Simulation summary

At the transition-state theory on PBE0-D3(BJ) level, the gas-phase reaction Sn(NEtMe)4 → Sn(NHMe)(NEtMe)3 + C2H4 (remark: not checked against measurements) shows a common logarithm of the unimolecular rate coefficient in the high-pressure limit (s⁻¹), 200 °C of -14.7, a common logarithm of the unimolecular rate coefficient in the high-pressure limit (s⁻¹), 300 °C of -9.8 and a common logarithm of the unimolecular rate coefficient in the high-pressure limit (s⁻¹), 400 °C of -6.4.

According to ωB97M-V//ωB97X-D3(BJ), the gas-phase reaction Hf(CH3O)3Cp + Si(O)(OSiH3)2 → Hf(OSi(OCH3)(OSiH3)2)(CH3O)2Cp (second reactant: a molecular model of a silanone, which is an Si=O; surface modeled: silica) (remark: not checked against measurements) has an enthalpy change of the reaction at 298 K of -341.7 kJ mol⁻¹, a ΔrG(100 °C, 1 bar) of -261.6 kJ mol⁻¹, a ΔrG(200 °C, 1 bar) of -239.8 kJ mol⁻¹, a ΔrG(300 °C, 1 bar) of -218.2 kJ mol⁻¹ and a ΔrG(400 °C, 1 bar) of -196.7 kJ mol⁻¹.

At the ωB97M-V//PBE0-D3(BJ) level, the gas-phase reaction [ZnCl(NEtMe)]2 → 2 ZnCl(NEtMe) (remark: not checked against measurements; unsure, as CCSD(T) disagrees) shows a ΔH_diss(298 K) of 178.6 kJ mol⁻¹, a reaction Gibbs free energy at 298 K and 1 bar of 114 kJ mol⁻¹, a reaction Gibbs free energy at 500 K and 1 bar of 69 kJ mol⁻¹ and a reaction Gibbs free energy at 700 K and 1 bar of 25 kJ mol⁻¹.

According to LAK on r2SCAN geometries, a Ga atom (bonded to 4 O at 1.84 to 1.88 Å) (the higher in coupling of 2 such) in amorphous InGaO_x (In/Ga = 1/5) (defect-free, melt-quenched sample 1) (remark: such values missed their lab check; a learned potential made the glass) has a quadrupole interaction constant C_Q of the ⁷¹Ga nucleus of 26.3 MHz.